Calculated properties

ωB97X-D3(BJ) run on gaseous TiO(OH), name: hydroxooxotitanium finished: charge on the Ti atom from Hirshfeld population analysis (HPA) = 0.77 e, Hirshfeld charge of the lone O atom attached to the central Ti atom = -0.49 e, Hirshfeld partial charge of the OH fragment = -0.28 e, Hirshfeld spin population on the Ti atom = 1.02, unpaired spin population on the terminal O of the central Ti from Hirshfeld analysis = -0.04, Hirshfeld spin on the coordinated OH group = 0.01
harmonic transition-state theory on r2SCAN+rVV10//rev-vdW-DF2 run on reaction AlCl3* → AlCl2* + Cl* on Al/Ni-terminated NiAl(110) precovered with 7.5 Cl per nm², slab cell with a surface area of 0.94 nm² (remark: the same calculation in rev-vdW-DF2 missed its lab check on clean surfaces' barriers; the barrier may be too high, as the path starts above the reactants' lowest state; the saddle has no imaginary mode on a rigid slab; any barrier to entering the layer is left out; may be too fast, as any rise to the separated fragments isn't counted) finished: decadic logarithm of the reactive sticking coefficient at 300 °C in the absence of blocking by the layer = -7.1
RPBE//r2SCAN+rVV10 run on clean Cu(111), H2 adsorbed on a full inhibitor layer of iodoethane (bound by EtI → C2H5* + I*; 2.7 per nm²), in-plane cell area 1.48 nm² (remark: r2SCAN+rVV10 missed its lab check on layers' densities and losses) finished: molecular ΔE_ads (negative for binding) = 0.03 eV
DD-r2SCAN run on IGZO in P2/m, substitutional tungsten impurity at the indium site adjacent to a substitutional nitrogen impurity at the oxygen site (WIn–NO), ordered cation arrangement, most stable geometry at each charge q (remark: not checked against measurements) finished: relaxation volume for q = +1, E_F at the VBM = 0.5 Å³, relaxation volume for q = +1, E_F at the CBM = 4.2 Å³
RPBE//r2SCAN+rVV10 run on alpha-cristobalite SiO2 (101) surface, single silanol coverage 4.9 /nm², reaction La-O-H* + HfCl4 → La-O-HfCl3* + HCl (next cycle's ligand exchange; following O-H* + LaCp3 → O-La(C5H5)2* + CpH and then O-La(C5H5)2* + H2O → O-La(C5H5)(OH)* + CpH and then O-La(C5H5)(OH)* + H2O → O-La(OH)2* + CpH; the grafted La is bonded to two O and two OH of the surface), in-plane supercell area 1.63 nm² (remark: not checked against measurements; the reference surface relaxed to a lower form) finished: energy of adsorption before reaction, with negative values for bound states = -1.12 eV, ΔE_rxn from the separated reactants to the separated products, at the most favourable site found = 0.43 eV
PBEsol on r2SCAN geometries run on Nb4N3 in I4/mmm, substitutional tungsten impurity at the niobium site (WNb), energetically preferred inequivalent site, rich-limit μ set by the bulk elements or by vacancies forming spontaneously, secondary compounds excluded (remark: not checked against measurements) finished: solution energy of W under Nb-rich conditions, relative to bulk W = 1.30 eV, solution energy of W under N-rich conditions, relative to bulk W = -0.74 eV
PBE0-D3(BJ)//ωB97X-D3(BJ) run on gas-phase ion-pair formation e⁻ + AlMe2(PH3) → AlMe(PH3)⁺ + CH3⁻ + e⁻ (remark: not checked against measurements) finished: minimum energy thermochemically required for the reaction at 0 K = 8.85 eV
PBEsol (partly with r2SCAN force constants) + T-matrix and Boltzmann transport run on zinc-blende gallium arsenide in F-43m, substitutional zirconium impurity at the gallium site (ZrGa), q = +1, n_def = 1 × 10²⁰ cm⁻³, no scattering by free carriers (remark: the same calculation in r2SCAN missed its lab check on dopants that give free carriers; the defect's scattering is probably a little low; from a small supercell, whose images affect the defect strongly) finished: decrease in the lattice contribution to the thermal conductivity at 300 K = 47 %, increase in thermal resistivity at 300 K = 24 m K/kW
r2SCAN run on a-InGaZnO (In:Ga:Zn = 2:1:3), Ga atom (bonded to 4 O; 3.70 Å from the defect) at interstitial H (charge +1; as a hydroxyl; nearest metals Zn at 2.3 Å, Zn at 2.4 Å, Ga at 2.5 Å, In at 2.9 Å and In at 2.9 Å) (remark: such values missed their lab check; a learned potential made the glass) finished: ⁷¹Ga C_Q = 20.2 MHz, electric-field-gradient (EFG) asymmetry η = 0.43
r2SCAN run on zinc-blende boron phosphide in F-43m, substitutional nitrogen impurity at the phosphorus site (NP) finished: nitrogen Bader net charge at a total defect charge of 0 = -1.98 e
ωB97M-V/SMD//B3LYP-D4 with 12 explicit outer waters run on [BiCl3(H2O)3](aq), singlet octahedral complex finished: total charge on the outer waters from IAO population analysis = 0.15 e
r2SCAN on r2SCAN+rVV10 geometries run on a free-standing (112) film of 8 cation layers cut from anatase (I41/amd) TiO2, bare (remark: not checked against measurements; these methods wrongly put other TiO2 phases below rutile) finished: energy difference ΔE relative to the bulk tetragonal rutile (P42/mnm) phase = 182.7 meV per cation, ΔE_bulk of the parent crystal vs. rutile (P42/mnm) = -42.5 meV per cation
r2SCAN run on extra Zn atom in amorphous sp²-bonded BN, charge q = +2, E_F − E_VBM = E_g/2, mean of the per-cell minimum-energy sites (remark: not checked against measurements; the glass is a bond-switching model; the glass settled further in some cells) finished: formation energy in the Zn-rich limit (bulk Zn reference) = 1.63 eV, insertion energy relative to an isolated Zn atom = 0.16 eV
r2SCAN run on N vacancy near the interface of a SiO2 layer on the polar faces of GaN, in the GaN, 1.3 Å away from interface 1 with SiO2, gallium face (0001) (remark: one site in one model; the defect moves or rebonds away from this site; includes a wider rearrangement of the stack; the same calculation in HSE06 missed its lab check) finished: Fermi level position above the GaN VBM where the stable charge state changes between +1 and 0 = 2.11 eV
rev-vdW-DF2//r2SCAN+rVV10 run on bare Mo(110), CF3COOH adsorbed, 1.12 nm² cell (remark: this method missed its lab check on desorption) finished: molecular ΔE_ads (negative for binding) = -2.10 eV
harmonic transition-state theory on optB88-vdW//rev-vdW-DF2 run on surface reaction SiBrI(a) → SiBr(a) + I(a) on the Si termination of HfSi(210) (unit cell axes b < c < a) (remark: the same calculation in rev-vdW-DF2 missed its lab check on barriers) finished: log₁₀ of the forward rate constant k_f (s⁻¹) at 200 °C = 11.5, log₁₀ of the forward rate constant k_f (s⁻¹) at 300 °C = 11.7, log₁₀ of the forward rate constant k_f (s⁻¹) at 400 °C = 11.9, lg(k_rev/s⁻¹) at 300 °C, site-normalised, unit coverages = 10.4
ωB97M-V//ωB97X-D3(BJ) run on dissociative electron attachment to gas-phase ScOF yielding ScF⁻ + O (remark: not checked against measurements) finished: minimum energy thermochemically required for the reaction at 0 K = 5.76 eV
r2SCAN+rVV10 run on pyridine adsorbed on TiN(111), with a full layer of NH in the places of the next N, not dissociated, surface concentration 1.08E14 cm-2 (remark: an idealized termination) finished: energy cost of deforming the surface to its adsorbed geometry = 0.01 eV, molecular deformation energy on adsorption = 0.00 eV, interaction energy of the deformed adsorbate and surface = -0.47 eV, ΔE_c,nl on adsorption (nonlocal dispersion term) = -0.33 eV
RPBE//r2SCAN+rVV10 run on bare α-Al2O3(0001), reaction Al* + TaF5(g) → [1 Ta in Al's place, with 2 F adsorbed]* + AlF3(g) at a top Al atom (originally bonded to 3 O), 1.37 nm² cell (remark: not checked against measurements) finished: calculated reaction energy of the conversion reaction = -1.61 eV
r2SCAN-D4//ωB97X-D3(BJ) run on gaseous Mo(MeCp)(CO)⁺, triplet, cation of: carbonyl(methylcyclopentadienyl)molybdenum (remark: the singlet is spin-contaminated, so the true gap is probably about twice this) finished: electronic energy difference (singlet minus triplet) = 0.33 eV
r2SCAN run on Σ89 (850)[001] symmetric tilt grain boundary in fcc Rh (remark: not checked against measurements) finished: work of separation = 3.91 J/m2
rev-vdW-DF2 run on SiH3SiH2SiH2 on Si-precovered (16.1 nm⁻²), Si-terminated CoSi2(111), slab cell with a surface area of 1.12 nm² (remark: this method missed its lab check on clean surfaces) finished: ΔE_form (ref. SiH4(g) and H2(g)) = -0.87 eV
rev-vdW-DF2//r2SCAN+rVV10 run on stepped silicon (001)-(2×1) surface, rebonded SB edge structure, all other surface sites capped by H, reaction PH3(g) → PH2* + H* (dissociative adsorption) at two neighbouring rebonded atoms at a step's foot (bare Ge and bare Ge), in-plane supercell area 4.73 nm² (remark: r2SCAN+rVV10 missed its lab check on barriers) finished: barrier height referenced to the adsorbed state = 0.28 eV, relative energy of the transition state (zero = separated reactants) = -0.72 eV, reverse barrier height E_b,rev = 1.13 eV
CCSD(T)//PBE0-D3(BJ) run on the gas-phase reaction Sr(NEtMe)2 → SrH(NEtMe) + MeN=CHMe (remark: not checked against measurements; the saddle lies below the separated products) finished: single-step enthalpy barrier at 298 K = 85.4 kJ mol⁻¹
ωB97M-V//ωB97X-D3(BJ) run on dissociative ionization of gaseous WO(NH2)2 to WO(NH2)⁺ + NH2 + 2e⁻ by electron impact (remark: not checked against measurements; a ground state's spin is unsure) finished: minimum energy thermochemically required for the reaction at 0 K = 12.36 eV
r2SCAN run on amorphous In-Ga-Zn oxide (In:Ga:Zn = 2:2:1), Ga atom (with a share of the trapped electrons; neighbours O at 1.90, 1.94 and 1.98 Å; nearest metal In at 2.64 Å; 3.4 Å from the defect) at interstitial H (charge -1; as a hydroxyl; nearest metals Zn at 2.3 Å, Ga at 2.4 Å, Ga at 2.4 Å, In at 2.8 Å and In at 2.9 Å) (remark: such values missed their lab check; a learned potential made the glass; it may ionize in a larger cell; metals trap two of the electrons, and in HSE06 such forms are almost never as stable as charge +1) finished: ⁷¹Ga C_Q = -22.1 MHz, electric-field-gradient (EFG) asymmetry η = 0.35
transition-state theory on ωB97M-V//r2SCAN+rVV10 run on amorphous Si3N4 surface with 4.3 NH2 nm⁻² and 4.3 NH nm⁻², reaction [C6H4N3]* + Hf(NMe2)4 → NMe2* + [C6H4N3]Hf(NMe2)3 (Hf(NMe2)4 = tetrakis(dimethylamido)hafnium) at a full inhibitor layer of benzotriazole (bound by benzotriazole + NH2* → C6H4N3* + NH3; 3.4 per nm²), surface cell area 1.16 nm², p = 10 Pa (remark: not checked against measurements; from a constrained structure, not a true saddle; its edge-sharing tetrahedra may be unusually reactive; one patch of a glass that a learned potential made; the final products' energy is unknown; the slab has a lower form; with estimated vibrations) finished: lg(r_net / s⁻¹) per site, competing pathways excluded, T = 150 °C = -32.9, lg(r_net / s⁻¹) per site, competing pathways excluded, T = 250 °C = -27.9, lg(r_net / s⁻¹) per site, competing pathways excluded, T = 350 °C = -24.5
r2SCAN+rVV10 run on a free-standing (111) film of 2 cation layers cut from polar orthorhombic (Pca21) Hf0.5Zr0.5O2, polar axis c, Hf and Zr in alternate planes, with 4 H2O taken up on each face and 1 × (H⁺ taken off on the positive face and H⁺ added on the negative face) per 45 Å² cell (remark: not checked against measurements; some molecules are loosely bound and turn easily; sensitive to the arrangement of H; the k-mesh can miss a band edge) finished: bulk-based EA of the positively polarized surface = 1.62 eV, χ (bulk CBM, P⁻ surface) = 0.59 eV
r2SCAN run on hcp Ru(10-10) with an ordered adlayer of one H atom per primitive surface cell, cut with its top layer 0.78 Å above the next, primitive surface cell (remark: the layer's order was imposed) finished: mean length of the Ru–H bonds joining the added atoms to the substrate = 1.80 angstrom
rev-vdW-DF2 run on sublimation 1/2 Ga2(mmp)2Cl4(s) → GaC5Cl2H11O2(g), P21/c phase, molecular solid, 2 formula units in each primitive cell (remark: this method missed its lab check on differences between like compounds; this functional's sublimation energies depend on the pseudopotentials) finished: static-lattice sublimation energy = 147.8 kJ mol⁻¹, subl. enthalpy (298 K) = 142.0 kJ mol⁻¹
r2SCAN run on titanium trialuminide in I4/mmm, bound Cl–vacancy pair, with the vacancy on the Ti site,, Cl coordination: 3 Ti + 9 Al, one Al atom shifted from Al site to Ti site (remark: rough, from a coarse k-mesh) finished: Ω_rel = 3.9 Å³
RPBE//r2SCAN+rVV10 run on (2×2) reconstruction of clean GaAs(111)A, neutral P atom on As's site, in-plane supercell area 1.66 nm² (remark: r2SCAN+rVV10 missed its lab check) finished: segregation energy from the sixth atomic layer to the second atomic layer (a fourfold site) (negative if favourable) = 0.11 eV, segregation energy from the sixth atomic layer to the second atomic layer (a threefold site) (negative if favourable) = 0.23 eV, E_seg, 6th → 4th layer (negative if favorable) = 0.05 eV